First-principles data

At the r²SCAN on r²SCAN+rVV10 geometries level, a Si atom (bonded to 4 O) of intact adsorbed Si(OEt)4 on clean Ir(111) (adsorbate coverage of 0.98 per nm²) shows a Si Bader charge (ground state) of 3.19 e, a Q_Bader of Si (final state, incl. core-hole charge) of 3.38 e and an adsorbate Bader electron gain in the core-hole state (overstates charge transfer) of 0.39.
At the r²SCAN + spin-orbit coupling level, LuAlB4 [Pbam] (r2SCAN structure, axes c < a < b) shows a ballistic conductance per unit area across the (001) plane of 0.459 ×10¹⁵ S/m², a ballistic conductance per unit area across the (100) plane of 0.257 ×10¹⁵ S/m², a ballistic conductance per unit area across the (010) plane of 0.256 ×10¹⁵ S/m², a ballistic conductance per unit area across the (110) plane of 0.257 ×10¹⁵ S/m², a ballistic conductance per unit area across the (101) plane of 0.418 ×10¹⁵ S/m² and a ballistic conductance per unit area across the (011) plane of 0.445 ×10¹⁵ S/m².
At the PBE0-D4//rev-vdW-DF2 level, solid Ga2(C2H7N2)2(Me)4 (C2H7N2 has SMILES CN(C)[NH-]) (crystal of discrete molecules packed in P-1, 1 f.u. in the primitive cell) (remark: the same calculation in rev-vdW-DF2 missed its lab check on differences between like compounds; melting and decomposition are ignored; this method overstates metal-organics' vapor pressures, on average over tenfold) shows a log10 VP (Pa, 25 °C) of 1.1, a log10 VP (Pa, 75 °C) of 3.3, a log10 VP (Pa, 125 °C) of 5.0 and a sublimation temperature at 1 Torr vapor pressure of 319 K.
At the RPBE level, an ordered substitutional alloy with Ge occupying 1/8 of the Al sites in aluminium nitride [P63mc, hexagonal] (wurtzite-type, uncharged Al7GeN8 cell in space group P3m1, [0001] tensile loading with all other stresses relaxed to zero) shows a true stress at 13.1% elongation of 26.1 GPa, a true stress at 13.8% elongation of 25.8 GPa and a true stress at 14.1% elongation of 25.7 GPa.
According to ωB97M-V//ωB97X-D3(BJ), the gas-phase dissociation NHtBu⁻ → NtBu + H⁻ (parent molecule: tert-butylaminyl radical) (remark: not checked against measurements) has an energy of dissociation at 0 K of 3.62 eV.
According to PBE0-D3(BJ)//ωB97X-D3(BJ), the gas-phase dissociative electron attachment e⁻ + SnHBr2 → SnBr2 + H⁻ (remark: not checked against measurements) has a thermodynamic threshold energy at 0 K of 0.50 eV.
At the r²SCAN-D4//ωB97X-D3(BJ) level, the process SbOCl3(g) + e⁻ → SbCl3(g) + O⁺(g) + 2e⁻ (remark: not checked against measurements) shows a thermodynamic threshold energy at 0 K of 16.08 eV.
At the GGA-PBEsol level, Mn segregated at the Σ5 (310)[001] symmetric tilt grain boundary in fcc Cu (1 solute atom per 0.81 nm²) (remark: only its sign in r2SCAN was checked against measurements) shows a solute-induced change in the work of separation per solute atom in the Rice-Wang model, lowest-energy site on either fracture surface (negative = embrittling) of 0.49 eV.
According to LAK on r²SCAN geometries, an O atom (bonded to 3 In and 1 Ga at 1.95 to 2.39 Å) in amorphous In-Ga oxide (In:Ga = 2:1) (defect-free, quenched sample 2) (remark: such values missed their lab check; a learned potential made the glass) has a ¹⁷O quadrupole coupling constant (C_Q) of 2.48 MHz.
According to r²SCAN+rVV10 with PBEsol's Born charges and ε∞, perovskite SrHfO3 ((110) film at -2% biaxial strain, space group Pnma, pseudocubic axes a ≤ b, single domain at 0 K and fixed strain) (remark: not checked against measurements) has an effective dielectric constant perpendicular to the film plane over a ±1 MV/cm field range of 27.9, an induced polarization along the film normal at E = 1 MV/cm of 2.38 μC/cm² and an energy-storage density W at 1 MV/cm normal to the film of 1.20 J/cm³.
At the scalar-relativistic r²SCAN level, the nickel–palladium neutral-atom pair in isolation (minimum-energy electronic state among those found) shows a splitting between the two lowest-energy electron configurations found (R = 1.5 Å) of 0.17 eV, a splitting between the two lowest-energy electron configurations found (R = 1.6 Å) of 0.29 eV, a splitting between the two lowest-energy electron configurations found (R = 1.8 Å) of 0.12 eV and a splitting between the two lowest-energy electron configurations found (R = 2 Å) of 0.08 eV.
At the GGA-PBEsol level, Li/B co-doped zinc-blende ZnO (16.7% Li and 16.7% B, as fractions of cation sites) (no applied stress, one SQS realization with cell contents Zn32Li8B8O48) (remark: not checked against measurements) shows an a-axis lattice parameter of 4.402 Å.
At the r²SCAN+rVV10//rev-vdW-DF2 level, SiHI2 adsorbed on Si-terminated MnP-type RhSi(011) (axes b < a < c) (remark: the same calculation in rev-vdW-DF2 missed its lab check; some starts fell apart, so it may be short-lived) shows a formation energy referenced to gas-phase HI, SiH4 and H2 of -3.42 eV.
At the ωB97M-V//r²SCAN+rVV10 level, (cyclopentadienyl)tris(dimethylamido)hafnium adsorbed on a full inhibitor layer of butyl(dimethylamino)dimethylsilane (bound by SiMe2(nBu)(NMe2) + H* → SiC6H15* + C2H7N; 2.5 per nm²) on OH-terminated amorphous HfO2 (6.7 OH nm⁻²) (surface cell area 1.19 nm²) (remark: not checked against measurements; one patch of a glass that a learned potential made) shows an energy change on adsorption of the intact molecule (negative if bound) of -0.88 eV.
According to ωB97X-D3(BJ), gaseous MoO(OH)2F2 has a dipole moment of 2.76 D.
According to PBE0-D3(BJ)/SMD//B3LYP-D4 with no outer waters, the aqueous equilibrium [MoO2(OH)2(H2O)] + C2H4O3 ⇌ [MoO2(C2H3O3)(OH)(H2O)] + H2O (ligand, in any protonation state: glycolate) (remark: not checked against measurements, and ωB97M-V/SMD's mean absolute error on binding constants is 8.1 log units) has a log10(K_eq) at T = 25 °C of 0.9.
At the HISS level, a silicon dangling bond (three carbon neighbors) with added fluorine near the interface between SiO2 and the (1-100) face of 4H-SiC (depth 0.3 Å in 4H-SiC, interface 1) (remark: one site in one model; the site was built around H, so may be tight; a lower structure may be missing; not checked against measurements) shows an energy required to remove the F atom to a free neutral atom at fixed defect charge 0 of 6.50 eV, a fluorine binding energy referenced to the isolated atom (ε_F = E_VBM of 4H-SiC, positive if favorable) of 4.64 eV, a binding energy relative to an isolated F atom with the Fermi level at midgap of 4H-SiC (positive = bound) of 6.48 eV and an energy gain on capture of a neutral F atom from vacuum (Fermi level at the 4H-SiC conduction-band minimum, positive if exothermic) of 6.27 eV.
According to r²SCAN+rVV10, monoclinic HfO2 (P21/c) alloyed with Ce at 12.5% of the metal sites (ε_xx = ε_yy = 0% referred to the polar phase's (111) plane, this phase's own lowest-energy orientation, one SQS realization, Hf28Ce4O64) (remark: not checked against measurements; the monoclinic phase is strongly distorted) has a theoretical E_g (counting any defect levels) of 2.42 eV.
At the r²SCAN level, the S-decorated interface (7.1 S/nm²) between two (110)-oriented C11b MoSi2 crystals (listed in order from bottom to top, close-packed rows aligned in plane) (remark: an idealized interface) shows a mean net Bader charge on interlayer S of -1.23 e, a shortest S-Si contact of 2.22 Å and a shortest S-Mo contact of 2.44 Å.
At the a mean-field microkinetic model on rev-vdW-DF2 (worse than guessing on published processes) level, thermal Rh ALD on a Rh(111) substrate (precursor: Rh(EtCp)(1,3-CHD), first co-reactant: O2, second co-reactant: NH3) (doses: 10 Pa for 2 s then 100 Pa for 10 s then 100 Pa for 10 s, with 5 s purges, chd: 1,3-cyclohexadiene) (remark: this model missed its lab check; depends on steps whose barriers are unknown; the model has no sink for the precursor's carbon, so any that stays limits growth; no growth of Rh, with solid C favoured; that may be false, as this functional puts deposition too far uphill) shows a net Rh GPC at 100 °C of 0.00 atoms/nm².
According to B2GP-PLYP-D3(BJ)//ωB97X-D3(BJ), the gas-phase dissociative ionization e⁻ + Si(nPr)F2 → Si(nPr)F⁺ + F + 2 e⁻ (remark: not checked against measurements) has a thermodynamic threshold energy at 0 K of 13.44 eV.
According to GGA-PBEsol, Y,Gd-codoped t-Hf0.5Zr0.5O2 (P42/nmc) with 6.25% Y and 6.25% Gd on the cation sublattice and 3.12% of O sites vacant for charge compensation (no applied stress, one SQS realization with cell contents Hf14Zr14Y2Gd2O62) (remark: the same calculation in r2SCAN+rVV10 missed its lab check; the tetragonal cell is distorted, and is tetragonal only on average; nearer to cubic than to tetragonal) has a mean static relative permittivity at constant strain of 31.6, an ε_min^S (static, smallest principal value) of 27.3, an intermediate principal clamped static permittivity ε^S of 32.6 and a largest principal static relative permittivity ε^S of 35.1.
According to r²SCAN, the antipolar Pbca phase of HfO2 with Ca substituted on 3.12% of the cation sites and 1.56% of the O sites vacant for charge compensation (ε_xx = ε_yy = +3% referred to the polar phase's (001) plane, this phase's own lowest-energy orientation, one SQS realization, Hf31CaO63) (remark: not checked against measurements) has a min(a_pc, b_pc, c_pc) of 4.905 Å, a median of the three pseudocubic lattice parameters of 5.185 Å and a longest pseudocubic lattice parameter of 5.409 Å.
According to r²SCAN+rVV10//rev-vdW-DF2, AlH3Br_ad → AlH3_ad + Br_ad on Al-terminated γ-TiAl (110) (remark: this method puts whole depositions too far uphill; a bond is so stretched that an adsorbate may be little more than its pieces; the slab's lower magnetic state isn't used) has a reaction energy relative to isolated adsorbed species, without coadsorbate interactions of 0.63 eV.